Simulation summary

crystal  symmetry  method  calculated band gap [eV]
Mg5PtV12O36  #2  DD-r²SCANH with spin-orbit coupling  2.28